Simulation summary

GaGePSr₂ (P2₁/m)
functional: hybrid DFT (HSE06)
calculated least direct gap: 0.91 eV